Within r2SCAN, the Ca_{Ga}-B_{Ga} complex in wurtzite gallium nitride (P6_3mc) (charge -1, Cs symmetry, local vibrational mode: the 4th highest of 8 found about its light atoms, mostly of atoms other than the defect's B) (remark: the structure may be metastable in r2SCAN; may lie within the host's longitudinal optical band) is found to have an isotopic shift in harmonic frequency on replacing ¹⁴N with ¹⁵N at a site 1.46 Å from the defect's B of -6.1 cm-1.

Within r2SCAN, an O atom (bonded to 2 In and 1 Ga; 2.56 Å from the defect) at an O vacancy with one H 3.4 Å away (charge -1; as H on metal; the missing O was bonded to 3 In and 1 Ga; the metals nearest to the vacant site are In at 1.5 Å, In at 2.0 Å, Ga at 2.2 Å, In at 3.3 Å and Ga at 3.6 Å) in amorphous In-Ga oxide (In:Ga = 1:1) (remark: such values missed their lab check; a learned potential made the glass; metals trap two of the electrons, and in HSE06 such forms are almost never as stable as charge +1) is found to have a ¹⁷O quadrupole coupling constant (C_Q) of -2.89 MHz and a quadrupolar asymmetry of 0.68.

the reaction WCl5(g) + 5 SiH(CH3)3(g) → W(s) + 5 SiCl(CH3)3(g) + 5/2 H2(g) was studied in RPBE//rev-vdW-DF2 (remark: this method missed its lab check, putting depositions too far uphill), where its electronic contribution to the reaction energy equals -3.94 eV, its reaction free energy at 200 °C with each gas at 1 bar equals -4.59 eV, its reaction free energy at 300 °C with each gas at 1 bar equals -4.71 eV and its reaction free energy at 400 °C with each gas at 1 bar equals -4.84 eV.

diamond (Fd-3m) with 0.781% of the C atoms replaced by Sb (1.4×10²¹ cm⁻³) (periodic array of neutral dopants, at the undoped r2SCAN lattice, no spin-orbit coupling) was studied in HSE06 on r2SCAN geometries (remark: not checked against measurements), where its impurity potential seen by electrons 0.00 eV from E_C at a crystal momentum transfer of 0.88 Å⁻¹ (rms matrix element × V_cell) equals 71 eV Å³.